Calculated properties

1. PtAl2 (Fm-3m), Br trapped at a vacancy of Pt, Br next to 8 Al: DFT (r2SCAN) ħω_min of the three Br normal modes (frozen host) 12 meV, energy quantum of the second-highest of the three localised bromine vibrations with the host held fixed 12 meV, highest vibrational mode energy ħω of Br (host atoms fixed) 12 meV
2. H interstitial in amorphous In-Ga-Sn-O (In:Ga:Sn = 1:1:1), charge -1, as a hydroxyl whose O is bonded to Sn at 2.06 Å, In at 2.33 Å, with the next O 1.93 Å from H: DFT (r2SCAN) (remark: a learned potential made the glass; this method's wavenumbers just missed their lab check) O-H stretching mode frequency (harmonic) 3647 1/cm, length of the O–H bond 0.970 Å, Bader atomic charge of H 0.60 e
3. antipolar orthorhombic (Pbca) ZrO2 with Sc on 12.5% of the cation sites and compensating vacancies on 3.12% of the O sites, clamped to the polar phase's (001) plane at -2% biaxial strain, in its own lowest orientation, one quasi-random Zr28Sc4O62 cell: HSE06 on r2SCAN+rVV10 geometries (remark: not checked against measurements; the polar phase is strongly distorted) highest occupied level relative to that of the polar Pca2_1 film, aligned at the anions -0.21 eV, conduction-band-minimum shift from the polar Pca21 film's value, anion-aligned -0.23 eV
4. Si–Si bond cleavage in the silicon cluster model Si(OH)3-Si(OH)3 by HF in water, 3 further explicit waters, etchant at 1 mol/L, associative path: ωB97M-V/SMD//B3LYP-D4 (remark: this method missed its lab check) gas-phase electronic energy component of the Gibbs free energy of activation at 25 °C 2.8 kJ mol⁻¹, solvation part of ΔG_act (continuum model, T = 25 °C) 3.6 kJ mol⁻¹, vibrational zero-point term in the activation Gibbs energy at T = 25 °C 16.0 kJ mol⁻¹, thermal enthalpy term in the activation free energy at 25 °C -5.0 kJ mol⁻¹, entropy correction (-TΔS) to the Gibbs activation energy at 25 °C 62.1 kJ mol⁻¹
5. bare C54-TiSi2(001), Cl atom (bonded to Ti of the surface; Cl-surface Ti 2.26 Å; one of 2 alike) of reacted GeCl4 (split into Ge (on Si) and 4 × Cl (on Ti)), coverage 0.64 per nm²: r2SCAN on r2SCAN+rVV10 geometries (remark: the thin slab distorts; the surface is metastable, as it has a lower form; other products may be lower) ground-state QTAIM charge of Cl -0.61 e, atoms-in-molecules (AIM) charge on Cl with the core vacancy present and its charge counted -0.01 e, gain in QTAIM electron population of the adsorbate due to the core hole (exaggerates the charge transfer) 0.50
6. BaTiO3-based perovskite alloy with 1 Y on the Ti sublattice and 1 F on the O sublattice per 8 formula units, lowest arrangement found, stress-free, space group P1, pseudocubic axes a ≤ b ≤ c, single domain at 0 K and fixed strain: r2SCAN+rVV10 with PBEsol's Born charges and ε∞ (remark: this method missed its lab check; the cell is polar, so this may be a frozen ferroelectric's response) lowest principal static dielectric constant 22.6
7. formation of Ir(C2H5)ClI(CO)2 from IrCl(CO)2 and CH3CH2I by gas-phase oxidative addition: CCSD(T)//ωB97X-D3(BJ) (remark: the same calculation in ωB97M-V missed its lab check on activation energies; backside and radical paths weren't searched; its basis overbinds saddles with such heavy atoms, so the barrier is probably too low) ΔH‡(298 K) relative to separated reactants on the singlet surface 0.2 kJ mol⁻¹
8. OH-terminated m-HfO2(001) (7.6 bridging OH nm⁻²), Hf atom (in C2H6HfN; bonded to N, and to 4 O of the surface) of the adsorbed product of the step O-H* + (O)2Hf(NMe2)2* → (O)3Hf(NMe2)* + HNMe2 (earlier: Hf(NMe2)4 binds at O-H and loses NMe2 as HNMe2, then the grafted group loses NMe2 as HNMe2 to another O-H), coverage 0.95 per nm²: r2SCAN+rVV10 (remark: the product may have lower forms) Hf–N bond length 2.03 Å, distance from Hf to the nearest surface O atom 1.94 Å, maximum Hf–O bond distance to the substrate 2.09 Å, Δz above the uppermost heavy atom of the adsorbate-free surface 0.9 Å
9. orthorhombic (Pca2_1) Hf0.5Zr0.5O2(001) ferroelectric capacitor with W(110) electrodes at zero bias, 8 cation planes thick, ordered alloy, bcc W strained to fit the film, abrupt single-domain model, polarization counted from cubic fluorite, with Mo in place of all the outermost cations and 1 O added for each outermost cation at its top interface, polarized toward the top interface: r2SCAN+rVV10 (remark: not checked against measurements) ratio of the out-of-plane polarization in the middle of the film to that of the bulk 110 %
10. pristine p(2×2)-reconstructed Si0.5Ge0.5(100) slab with tilted dimers after O adsorption at 9.8 per nm², reaction O(g) → O(surface), 1.23 nm² cell: r2SCAN+rVV10 (remark: this method missed its lab check on metals; a rebuilt layer, which a real surface needn't reach; one random arrangement of the alloy) mean ΔE_rxn from zero up to this coverage -7.04 eV
11. amorphous oxide with a metal composition of In:Ga:Zn = 2:1:3, O atom (of a hydroxyl; neighbours In at 2.16 Å (which has 6 O), In at 2.22 Å (5 O), Zn at 2.28 Å (5 O); H at 0.964 Å; 0.96 Å from the defect) at interstitial H (charge +1; as a hydroxyl; nearest metals In at 2.7 Å, In at 2.8 Å, Zn at 2.8 Å, Zn at 2.8 Å and Ga at 3.1 Å): LAK with a full core hole on r2SCAN geometries (remark: such values missed their lab check; a learned potential made the glass; includes a lasting rearrangement of the glass) defect-induced shift of the same atom's O K-edge onset 1.70 eV, O K-edge XAS centroid shift vs. the same atom in the defect-free structure 1.12 eV
12. clean Nb(110), ordered monolayer of the carboxylic acid C13H26O2 (R-COOH → RCOO* + ½ H2, R = dodecyl), 4.34 molecules per nm², 1 per cell: optB88-vdW on rev-vdW-DF2 geometries (remark: this kind of calculation missed its lab check; such changes were mostly too negative; noisy by about 0.05 eV; a carboxylate has bent over, and binds through its carbon too) Φ_coated − Φ_uncoated -1.16 eV